Calculated properties

- trigonal CuPt2Si2Sr(10-10) (P-3m1, no. 164), 10.8 Å film: DFT-r2SCAN (remark: doubtful) DOS within ~0.2 eV of EF 0.345 states/eV per atom
- CdInSbSe (R3m), (11-20) surface, 6.7 Å film: TASK electron affinity (EA) 3.4 eV